r2SCAN+rVV10 predicts that the reaction GeCl4(g) → GeCl3* + Cl* (dissociative adsorption; GeCl3 goes to the Ge atom and Cl to the Si atom) at the two atoms of one dimer (bare Si and bare Ge) on 2×1-reconstructed Si(001), otherwise H-terminated (2.36 nm² cell) (remark: not checked against measurements) has an adsorption energy before reaction (negative if bound) of -0.42 eV and a reaction energy (from the separated reactants to the product) of -3.07 eV.